## beryllium- and zirconium-codoped wurtzite GaN, with 25% and 25% of cation sites occupied, respectively, fully relaxed, single Ga24Be12Zr12N48 SQS
r2SCAN+rVV10 results
effective coordination number of N: 3.6
mean bond length of N: 1.921 Å

## Li/P co-doped zinc-blende GaN (12.5% Li and 12.5% P, as fractions of cation sites), fully relaxed, single Ga36Li6P6N48 SQS
r2SCAN+rVV10 results
effective coordination number of N: 3.4
mean bond length of N: 1.864 Å

## rock salt AlN with Sr on 12.5% of the cation sites and Hf on 12.5% of the cation sites, stress-free, one quasi-random Al36Sr6Hf6N48 cell
r2SCAN+rVV10 results
effective coordination number of N: 4.3
mean bond length of N: 2.026 Å

## Sr/Hf co-doped zinc-blende GaN (16.7% Sr and 16.7% Hf, as fractions of cation sites), fully relaxed, single Ga32Sr8Hf8N48 SQS
r2SCAN+rVV10 results
effective coordination number of N: 3.4
mean bond length of N: 1.991 Å

## rs-GaN with 8.33 cation% Li and 16.7 cation% Si, fully relaxed, single Ga36Si8Li4N48 SQS
r2SCAN+rVV10 results
effective coordination number of N: 5.3
mean bond length of N: 2.044 Å

## Hf/C co-substituted B1-Al0.67Sc0.33N (Hf on 2.08% of cation sites, C on 2.08% of anion sites), fully relaxed, single Al31Sc16HfCN47 SQS
r2SCAN+rVV10 results
effective coordination number of N: 5.8
mean bond length of N: 2.102 Å
effective coordination number of C: 5.9
mean bond length of C: 2.103 Å

## Sr/Si co-doped zinc-blende GaN (4.17% Sr and 4.17% Si, as fractions of cation sites), fully relaxed, single Ga44Sr2Si2N48 SQS
r2SCAN+rVV10 results
effective coordination number of N: 3.8
mean bond length of N: 1.938 Å

## Be/Ge co-doped zinc-blende GaN (4.17% Be and 4.17% Ge, as fractions of cation sites), fully relaxed, single Ga44Be2Ge2N48 SQS
r2SCAN+rVV10 results
effective coordination number of N: 4.0
mean bond length of N: 1.933 Å

## (B, Lu) co-doped layered hexagonal AlN with 16.7% B and 16.7% Lu on the cation sites, layers held flat, fully relaxed, single Al32B8Lu8N48 SQS
r2SCAN+rVV10 results
effective coordination number of N: 2.7
mean bond length of N: 1.749 Å

## rs-AlN with 12.5 cation% Be and 12.5 cation% Ge, fully relaxed, single Al36Be6Ge6N48 SQS
r2SCAN+rVV10 results
effective coordination number of N: 5.5
mean bond length of N: 1.988 Å